{"compound": "Bi2GeSe4", "space_group": "R-3m, no. 166", "system": "sheet, 1 layer", "method": "HSE06", "electron affinity [eV]": 4.80}
{"compound": "HSe2Y", "system": "neutral Se vacancy defect (Vac_Se) (3-fold site) in a sheet, 32-atom cell", "method": "r2SCAN+D3(BJ)-ATM", "remark": "doubtful", "electron affinity [eV]": 4.13}
{"compound": "CsI3Yb(001)", "space_group": "Pnma, no. 62", "system": "12.5 Å film", "method": "HSEsol", "remark": "4f levels left out", "electron affinity [eV]": 2.32}
{"compound": "Bi2S2Se", "system": "neutral Se vacancy defect (Vac_Se) in a sheet, 35-atom cell", "method": "PBEsol", "electron affinity [eV]": 4.88}
{"compound": "MgPb4S2Se3", "space_group": "R3m", "system": "(11-20) surface, 8.3 Å film", "method": "vdW-DF2", "remark": "doubtful: the cells may differ in a second way, such as a distortion that only some of them made, so their differences needn't come from the stated change", "electron affinity [eV]": 3.37}
{"compound": "InS2Sb3Te4", "space_group": "P1, no. 1", "system": "sheet, 2 layers", "method": "vdW-DF", "electron affinity [eV]": 4.91}
{"compound": "CaCl6Mn", "system": "neutral Mn on the Cl site (Mn_Cl) in a sheet, 32-atom cell", "method": "PBEsol", "remark": "doubtful: a label or description may not fit the structure that was computed", "electron affinity [eV]": 6.26}
{"compound": "BaCaSi(010)", "space_group": "Pnma, no. 62", "system": "7.5 Å film", "method": "rMS-RPBEl", "electron affinity [eV]": 2.28}
{"compound": "AcHO(10-10)", "space_group": "R-3m, no. 166", "system": "6.0 Å film", "method": "HISS", "electron affinity [eV]": 1.86}
{"compound": "CsBr2", "space_group": "I4/mmm", "system": "(110) surface, 6.9 Å film", "method": "HISS+SOC", "electron affinity [eV]": 2.91}
{"compound": "Br2Sr2Te", "space_group": "R-3m, no. 166", "system": "sheet, 1 layer", "method": "optB88-vdW", "electron affinity [eV]": 3.14}
{"compound": "CeLi2N2(10-11)", "space_group": "P-3m1, no. 164", "system": "10.7 Å film", "method": "N12", "electron affinity [eV]": 1.88}
{"compound": "Al2BP3", "system": "(100) film, about 7 Å thick (on the ordered crystal's own axes), with Sb for the outermost P", "method": "HSE06", "electron affinity [eV]": 4.55}
{"compound": "IrO4Rb4(100)", "space_group": "I4/m, no. 87", "system": "16.3 Å film", "method": "HISS", "remark": "not the ground state", "electron affinity [eV]": 0.93}
{"compound": "Br3NaSn", "space_group": "Cmc21, no. 36", "system": "sheet, 1 layer", "method": "rVV10", "electron affinity [eV]": 4.27}
{"compound": "Ac2S2Te(11-20)", "space_group": "P-3m1, no. 164", "system": "9.7 Å film", "method": "TASK", "electron affinity [eV]": 1.08}